First-principles data

At the PBE+U level, TlCoTiF7 (Cmcm) shows an E_f of -2.96 eV atom⁻¹. According to DFT-PBEsol, ordered AlP0.375As0.625 (Amm2) has a mean atomic volume of 22.0 A^3/atom.